DFT results

Sr5Ni2Sb (I4/mcm); DFT-r2SCAN; shear modulus 15 GPa; Young's modulus 38 GPa